HSE06 on r2SCAN geometries predicts that a Ga atom (bonded to 4 O at 1.83 to 1.93 Å) in amorphous multicomponent oxide with In, Ga and Zn cations in a mole ratio of 1:3:6 (pristine, quenched model 6) (remark: such values missed their lab check; a learned potential made the glass) has a ⁷¹Ga C_Q of 14.8 MHz.

LAK on r2SCAN geometries predicts that a Ga atom (bonded to 4 O; 3.59 Å from the defect) at interstitial H (charge -1; as a hydroxyl; nearest metals Ga at 2.5 Å, Ga at 2.5 Å, Ga at 2.6 Å, Ga at 2.6 Å and Ga at 2.9 Å) in amorphous In-Ga-O with In:Ga = 1:5 (remark: such values missed their lab check; a learned potential made the glass; metals trap two of the electrons, and in HSE06 such forms are almost never as stable as charge +1; includes a lasting rearrangement of the glass) has a ⁷¹Ga C_Q of -19.6 MHz.